Calculated properties

cubic CsRb₃Cl₄ (Pm3̄m)
functional: r²SCAN+rVV10 shifted to the HSE06 gap
static refractive index n(0): 1.55
high-frequency dielectric constant ε∞: 2.41
589 nm refractive index: 1.57
Vd: 50
lowest photon energy with direct absorption coefficient α_dir ≥ 1 μm⁻¹: 6.30 eV
computed energy difference ΔE (absorption onset minus band gap): 0.21 eV

Pd8GaSb2 (Immm)
functional: r²SCAN
cell volume per atom: 16.4 Å³ per atom

orthorhombic La₂Pd₃Zn₂ (Cmcm)
functional: r²SCAN
absorption cross section per particle volume (C_abs/V) for a small sphere immersed in water, 400 to 700 nm: 18 μm²/μm³
absorption cross section per particle volume (C_abs/V) for a small sphere immersed in water, 700 to 1350 nm: 5.4 μm²/μm³

CsAlGeSe3 (Cmcm)
functional: r²SCAN+rVV10
energy above the convex hull: 96 meV atom⁻¹
E_coh: 3.70 eV/atom
ρ: 4.47 g/cm³